DFT results

r²SCAN predicts that ZnAgCu (C2/m) has a mean atoms-in-molecules (AIM) charge on Cu of -0.04 e, a mean atoms-in-molecules (AIM) charge on Ag of -0.21 e and a mean atoms-in-molecules (AIM) charge on Zn of 0.25 e.